compound; space group; method; remark; net spin moment [μB per atom]
zinc iodate; P21, #4; PBE0; -; 0.00
La2MgMoO6; P21/c, #14; r²SCAN+U; -; 0.00
Mg3Nb4O12F2; C2/c; r2SCAN; -; 0.00
InSiO3; C2/c, #15; r2SCAN; -; 0.00
LaPr2AlN4; Ima2, #46; r²SCAN+rVV10; 4f moments left out; 0.00
In2Mo5O10; C2/m, #12; r2SCAN; the magnetic order is undecided; 0.00
Mg7Sn9F48; R-3; r2SCAN; -; 0.00
NiRu2Al3; Cmmm, #65; r2SCAN; -; 0.00